With rVV10, we obtain for a neutral Se vacancy defect (site 4 of 7) in trigonal Nb1 Se7 Te1 W3 [P3m1, No. 156] (48-atom host supercell, chemical potentials taken from the elemental phases) an E_f of 2.29 eV.
With HSE06, we obtain for Lu at the Sr position in antiperovskite Sr3SnO (dopant: Lu, 4.17%) a computed gap between the highest occupied and lowest unoccupied levels of 0.000 eV.
With r²SCAN, we obtain for a neutral C vacancy defect (3-fold site) in tetragonal calcium squarate [I41/amd, No. 141] (cell size N_atoms = 36) a cell spin magnetic moment of 2 Bohr magnetons and a largest on-site spin moment of 0.704 Bohr magnetons.
Calculations on Sc2RuSn [P4/mmm] with vdW-DF-cx yield an average v_F of 4.861 10⁵ m/s.
With rVV10, we obtain for Ag at the Sb position (site 3 of 3) in hexagonal Sb2Te [P-3m1, No. 164] (dopant: Ag, 4.17%) a mean density of states in a window of roughly ±0.4 eV centred on E_F of 0.286 states/eV per atom.
With PET-MAD-S 1.6 (machine-learned potential), we obtain for the (001) face of tetragonal Ti4 Zr1 [I4/m, No. 87] (8.3 Å thin film) a surface formation energy of 1.70 J m⁻².
With PBEsol, we obtain for a neutral Cd vacancy defect (site 4 of 6) in rhombohedral Cd6 S4 Se3 Zn1 [R3m, No. 160] (cell size N_atoms = 42) (remark: doubtful: the moment doesn't fit the electron count, so bands are partly filled on this k-mesh) a cell spin magnetic moment of 0.720 Bohr magnetons and a largest on-site spin moment of 0.097 Bohr magnetons.
Calculations on neutral interstitial Mg in monoclinic Mg8 Sr1 Zn4 [C2/m, No. 12] (26-atom host supercell, chemical potentials taken from the elemental phases) with LDA (remark: doubtful: it includes the strain energy of another functional's geometry) yield an E_f of 0.74 eV.
Calculations on trigonal Hf1 S3 Te1 Zr1 [P-3m1, No. 164] with HSE06+D3(BJ) yield a mean density of states in a window of roughly ±0.4 eV centred on E_F of 0.190 states/eV per atom.
Calculations on a neutral O vacancy defect (site 3 of 3) in β-nickel(II) pyrophosphate (33-atom host supercell, chemical potentials taken from the elemental phases) with PBEsol (remark: not the ground state) yield an E_f of 3.89 eV.
With r²SCAN, we obtain for the (10-10) surface of Ca3PdAl3Ge2 [P-62m] (6.0 Å film) a mean distance to the closest neighbouring atom of 2.785 Å, a separation of the film's two opposite outermost atomic planes of 5.241 Å and a shortest interatomic distance of 2.673 Å.
Calculations on hexagonal Al1 Ni5 [P-62m, No. 189] with LDA yield a computed band-gap energy of 0.00 eV.